DFT results

| compound | case | theory | remark | result |
|---|---|---|---|---|
| zero-bias MIM junction of FE HfO2(111) (Pca2_1) with Ru(0001) on both sides | hcp ruthenium constrained to the film's in-plane cell, film 8 cationic layers thick, one domain, sharp interfaces, polarization defined against the cubic fluorite parent | PBEsol on r2SCAN+rVV10 geometries | not checked against measurements | out-of-plane electric field Ez inside the film (negative if antiparallel to P) 1.1 MV/cm |
| Pt(111)/w-AlN(0001)/Pt(111) capacitor in short circuit | 8 cation planes thick, fcc Pt strained to fit the film, abrupt single-domain model, with 1 N added for each outermost cation at its top interface, polarized toward the top interface | LDA on r2SCAN+rVV10 geometries | not checked against measurements; an electrode reconstructed | out-of-plane electric field Ez inside the film (negative if antiparallel to P) -6.1 MV/cm |
| monoclinic-phase (P21/c) ZrO2 (001) capacitor with shorted Ta-terminated TaN(111) top and bottom electrodes | 8 cation planes thick, clamped to the polar phase's lattice, twofold axis a along the polar phase's long axis, rock-salt TaN strained to fit the film, abrupt single-domain model | r2SCAN+rVV10 | not checked against measurements | out-of-plane electric field strength in the film 0.0 MV/cm |
| W(111)/w-Al0.86B0.14N(0001)/W(111) capacitor in short circuit | 8 cation layers thick, ordered alloy with zigzag minority-cation chains, bcc W strained to match the film, abrupt interfaces, single domain | LDA on r2SCAN+rVV10 geometries | not checked against measurements | out-of-plane electric field Ez inside the film (negative if antiparallel to P) -3.7 MV/cm |